Computed values

## Cu(100) with a quarter monolayer of O
r2SCAN+rVV10 results
remark: the added element's arrangement is assumed
work function: 5.12 eV